DFT results

Within a mean-field microkinetic model on optB88-vdW//rev-vdW-DF2 (worse than guessing on published processes), the Mo(acac)3/Al(CH3)3 thermal ALD process for Mo on Mo(110) (doses: 10 Pa for 2 s then 100 Pa for 10 s, with 5 s purges, acac: acetylacetonate) (remark: this model missed its lab check; the precursor already loosens a ligand as it lands; the model has no sink for the precursor's carbon, so any that stays limits growth; no growth of Mo, with solid Al2O3 favoured; that may be false, as this functional puts deposition too far uphill) is found to have a net Mo loading per cycle at T = 200 °C of 0.00 atoms/nm².